HSE predicts that AcSCl (space group F-43m) (+0.5% biaxial strain in the (111) plane) has a volume of 29.1 Å³/atom.
MACE-MPA-0 (machine-learned potential) predicts that TiSi2-type Al2Ru (-0.5% biaxial strain in the (100) plane) has a volume of 13.7 Å³/atom.